First-principles data

| formula | system | theory | remark | result |
|---|---|---|---|---|
| gaseous AlCl(NCO) | name: chloro(isocyanato)aluminium | G0W0@ωB97X-D3(BJ)//ωB97X-D3(BJ) | not checked against measurements | binding energy of occupied level 7 (counted from the highest, with levels of like energy grouped) 17.3 eV; binding energy of occupied level 8 (counted from the highest, with levels of like energy grouped) 18.6 eV; binding energy of occupied level 9 (counted from the highest, with levels of like energy grouped) 25.2 eV; binding energy of occupied level 10 (counted from the highest, with levels of like energy grouped) 28.9 eV; binding energy of occupied level 11 (counted from the highest, with levels of like energy grouped) 34.1 eV |
| gaseous AsH2(NiPr2) | name: (diisopropylamino)arsine | G0W0@ωB97X-D3(BJ)//ωB97X-D3(BJ) | - | binding energy of occupied level 7 (counted from the highest, with levels of like energy grouped) 13.3 eV; binding energy of occupied level 8 (counted from the highest, with levels of like energy grouped) 13.7 eV; binding energy of occupied level 9 (counted from the highest, with levels of like energy grouped) 14.1 eV; binding energy of occupied level 10 (counted from the highest, with levels of like energy grouped) 14.5 eV; binding energy of occupied level 11 (counted from the highest, with levels of like energy grouped) 14.9 eV; binding energy of occupied level 12 (counted from the highest, with levels of like energy grouped) 15.5 eV |
| gaseous RuO2(OH)2 | name: dihydroxodioxoruthenium | G0W0@ωB97X-D3(BJ)//ωB97X-D3(BJ) | not checked against measurements | binding energy of occupied level 7 (counted from the highest, with levels of like energy grouped) 15.3 eV; binding energy of occupied level 8 (counted from the highest, with levels of like energy grouped) 15.9 eV; binding energy of occupied level 9 (counted from the highest, with levels of like energy grouped) 16.0 eV; binding energy of occupied level 10 (counted from the highest, with levels of like energy grouped) 16.4 eV; binding energy of occupied level 11 (counted from the highest, with levels of like energy grouped) 17.2 eV; binding energy of occupied level 12 (counted from the highest, with levels of like energy grouped) 18.3 eV |
| gaseous Si(SiMe3)F2 | name: difluoro(trimethylsilyl)silicon | G0W0@ωB97X-D3(BJ)//ωB97X-D3(BJ) | not checked against measurements | binding energy of occupied level 7 (counted from the highest, with levels of like energy grouped) 14.3 eV; binding energy of occupied level 8 (counted from the highest, with levels of like energy grouped) 14.8 eV; binding energy of occupied level 9 (counted from the highest, with levels of like energy grouped) 14.8 eV; binding energy of occupied level 10 (counted from the highest, with levels of like energy grouped) 14.8 eV; binding energy of occupied level 11 (counted from the highest, with levels of like energy grouped) 14.9 eV; binding energy of occupied level 12 (counted from the highest, with levels of like energy grouped) 15.0 eV |
| gaseous Si(vinyl)Cl2 | name: dichloro(vinyl)silicon | G0W0@ωB97X-D3(BJ)//ωB97X-D3(BJ) | not checked against measurements | binding energy of occupied level 7 (counted from the highest, with levels of like energy grouped) 13.3 eV; binding energy of occupied level 8 (counted from the highest, with levels of like energy grouped) 14.1 eV; binding energy of occupied level 9 (counted from the highest, with levels of like energy grouped) 15.0 eV; binding energy of occupied level 10 (counted from the highest, with levels of like energy grouped) 16.1 eV; binding energy of occupied level 11 (counted from the highest, with levels of like energy grouped) 17.3 eV; binding energy of occupied level 12 (counted from the highest, with levels of like energy grouped) 19.9 eV |
| gaseous Rh(dmae)2 | name: bis(2-dimethylaminoethoxo)rhodium | G0W0@ωB97X-D3(BJ)//ωB97X-D3(BJ) | not checked against measurements | binding energy of occupied level 7 (counted from the highest, with levels of like energy grouped) 9.0 eV; binding energy of occupied level 8 (counted from the highest, with levels of like energy grouped) 9.2 eV; binding energy of occupied level 9 (counted from the highest, with levels of like energy grouped) 9.8 eV; binding energy of occupied level 10 (counted from the highest, with levels of like energy grouped) 10.3 eV; binding energy of occupied level 11 (counted from the highest, with levels of like energy grouped) 10.4 eV; binding energy of occupied level 12 (counted from the highest, with levels of like energy grouped) 11.5 eV |
| gaseous FeI2(CO)3 | name: tricarbonyldiiodoiron | G0W0@ωB97X-D3(BJ)//ωB97X-D3(BJ) | not checked against measurements; a ground state's spin is unsure | binding energy of occupied level 7 (counted from the highest, with levels of like energy grouped) 9.6 eV; binding energy of occupied level 8 (counted from the highest, with levels of like energy grouped) 9.6 eV; binding energy of occupied level 9 (counted from the highest, with levels of like energy grouped) 10.2 eV; binding energy of occupied level 10 (counted from the highest, with levels of like energy grouped) 10.4 eV; binding energy of occupied level 11 (counted from the highest, with levels of like energy grouped) 10.4 eV; binding energy of occupied level 12 (counted from the highest, with levels of like energy grouped) 10.5 eV |
| gaseous ZrCl4(C2H4) | name: tetrachloro(ethylene)zirconium | G0W0@ωB97X-D3(BJ)//ωB97X-D3(BJ) | not checked against measurements | binding energy of occupied level 7 (counted from the highest, with levels of like energy grouped) 13.6 eV; binding energy of occupied level 8 (counted from the highest, with levels of like energy grouped) 14.1 eV; binding energy of occupied level 9 (counted from the highest, with levels of like energy grouped) 15.9 eV; binding energy of occupied level 10 (counted from the highest, with levels of like energy grouped) 17.4 eV; binding energy of occupied level 11 (counted from the highest, with levels of like energy grouped) 20.6 eV; binding energy of occupied level 12 (counted from the highest, with levels of like energy grouped) 24.4 eV |
| gaseous GaMe(OiPr) | name: isopropoxo(methyl)gallium | G0W0@ωB97X-D3(BJ)//ωB97X-D3(BJ) | not checked against measurements | binding energy of occupied level 7 (counted from the highest, with levels of like energy grouped) 12.7 eV; binding energy of occupied level 8 (counted from the highest, with levels of like energy grouped) 13.9 eV; binding energy of occupied level 9 (counted from the highest, with levels of like energy grouped) 14.0 eV; binding energy of occupied level 10 (counted from the highest, with levels of like energy grouped) 14.1 eV; binding energy of occupied level 11 (counted from the highest, with levels of like energy grouped) 14.1 eV; binding energy of occupied level 12 (counted from the highest, with levels of like energy grouped) 14.7 eV |
| gaseous IrCp(C2Me2) | name: (2-butyne)(cyclopentadienyl)iridium | G0W0@ωB97X-D3(BJ)//ωB97X-D3(BJ) | not checked against measurements | binding energy of occupied level 7 (counted from the highest, with levels of like energy grouped) 11.0 eV; binding energy of occupied level 8 (counted from the highest, with levels of like energy grouped) 13.3 eV; binding energy of occupied level 9 (counted from the highest, with levels of like energy grouped) 13.5 eV; binding energy of occupied level 10 (counted from the highest, with levels of like energy grouped) 14.1 eV; binding energy of occupied level 11 (counted from the highest, with levels of like energy grouped) 14.2 eV; binding energy of occupied level 12 (counted from the highest, with levels of like energy grouped) 14.5 eV |
| gaseous NbF4(OtBu) | name: (tert-butoxo)tetrafluoroniobium | G0W0@ωB97X-D3(BJ)//ωB97X-D3(BJ) | not checked against measurements | binding energy of occupied level 7 (counted from the highest, with levels of like energy grouped) 14.5 eV; binding energy of occupied level 8 (counted from the highest, with levels of like energy grouped) 14.6 eV; binding energy of occupied level 9 (counted from the highest, with levels of like energy grouped) 14.9 eV; binding energy of occupied level 10 (counted from the highest, with levels of like energy grouped) 15.0 eV; binding energy of occupied level 11 (counted from the highest, with levels of like energy grouped) 15.0 eV; binding energy of occupied level 12 (counted from the highest, with levels of like energy grouped) 15.3 eV |
| gaseous Ru(CO)2(tBu-dad) | name: dicarbonyl(1,4-di-tert-butyl-1,4-diazabutadiene)ruthenium | G0W0@ωB97X-D3(BJ)//ωB97X-D3(BJ) | not checked against measurements; a ground state's spin is unsure | binding energy of occupied level 7 (counted from the highest, with levels of like energy grouped) 10.2 eV; binding energy of occupied level 8 (counted from the highest, with levels of like energy grouped) 10.5 eV; binding energy of occupied level 9 (counted from the highest, with levels of like energy grouped) 10.7 eV; binding energy of occupied level 10 (counted from the highest, with levels of like energy grouped) 11.5 eV; binding energy of occupied level 11 (counted from the highest, with levels of like energy grouped) 11.8 eV; binding energy of occupied level 12 (counted from the highest, with levels of like energy grouped) 11.9 eV |